{"formula": "KCuC2", "sg": "P42/mmc", "xc": "r²SCAN", "CBM effective mass [mₑ]": 0.38}
{"formula": "CaMgSn2O6", "sg": "Amm2", "case": "1 + 1 superlattice", "xc": "HSE06", "CBM effective mass [mₑ]": 0.29}
{"formula": "RbCuC2", "sg": "P4_2/mmc", "xc": "PBEsol", "CBM effective mass [mₑ]": 0.42}
{"formula": "Ca2Mg4Se3S3", "sg": "P2/m", "case": "1 + 1 superlattice", "xc": "SCAN", "remark": "doubtful", "CBM effective mass [mₑ]": 0.47}
{"formula": "ZrSnO4", "sg": "P-421m", "case": "2 + 2 superlattice", "xc": "SCAN+rVV10", "CBM effective mass [mₑ]": 0.69}
{"formula": "LiNaNb2Se6", "sg": "Amm2", "xc": "AM05", "CBM effective mass [mₑ]": 0.70}
{"formula": "ZnGa2Se2S2", "sg": "Cmm2", "case": "1 + 1 superlattice", "xc": "PBEsol", "CBM effective mass [mₑ]": 0.17}
{"formula": "Sr2OTe", "sg": "P4/nmm", "xc": "r²SCAN", "CBM effective mass [mₑ]": 0.36}
{"formula": "chalcopyrite ZnSiP2", "xc": "HSE06", "CBM effective mass [mₑ]": 0.33, "experiment": "electron mass = 0.4 m_e (single crystal)"}
{"formula": "MoWO6", "sg": "P3", "case": "1 + 1 superlattice", "xc": "PBEsol", "CBM effective mass [mₑ]": 1.13}
{"formula": "SrCdBiH", "sg": "P4/nmm", "xc": "PBEsol", "CBM effective mass [mₑ]": 0.18}
{"formula": "LiCa2CuO4", "sg": "P4/mmm", "xc": "r²SCAN", "CBM effective mass [mₑ]": 1.30}